PBEsol predicts that a neutral Ni_Al center (next to 6 Al, 4 Co, 2 Ni and 2 Ru) in Ru2Co3NiAl6 in #47 (24-atom supercell, referenced to the pure elements) has an E_f of 1.77 eV.
PBEsol gives a neutral Cd_Zn center (site 3 of 5) in CdZn5SeTe5 in #8 (36-atom supercell, referenced to the pure elements) an E_f of 0.21 eV.
optPBE-vdW predicts that a neutral Cr-on-W antisite in WCr2 in Fd-3m (24-atom cell, Cr-rich) has an E_f of 0.78 eV.
LDA predicts that a neutral Se_S center (site 3 of 3) in MoVS3Se in #25 (24-atom supercell, referenced to the pure elements) (remark: doubtful: it includes the strain energy of another functional's geometry) has an E_f of 0.57 eV.
rVV10 predicts that a neutral v_Pt center (site 1 of 3) in SnPt3SSe7 in #156 (36-atom supercell, referenced to the pure elements) has an E_f of 3.01 eV.
LDA gives a neutral S vacancy (next to 1 Ta and 2 W) in a sheet of TaW2SnS8 (36-atom cell, from the pure elements) (remark: doubtful: it includes the strain energy of another functional's geometry) an E_f of 3.44 eV.
PBEsol gives a neutral v_N center (site 1 of 2) in Zr4AlN3 in #194 (48-atom supercell, referenced to the pure elements) an E_f of 3.59 eV.
r2SCAN+SOC predicts that a neutral v_Hf center in HfTiIr4Zn2 in #123 (32-atom supercell, referenced to the pure elements) (remark: doubtful: it includes the strain energy of another functional's geometry) has an E_f of 5.34 eV.